DFT results

DFT-PBEsol gives Li replacing Ga (LiGa) (4-fold site) in BiGa3Pt4Sr2 in C222 (1 out of 9) a substitution energy E_sub of -0.40 eV. GW (G₀W₀@r2SCAN) predicts that PtS2Cl2 in C2/m has a theoretical band gap of 1.71 eV.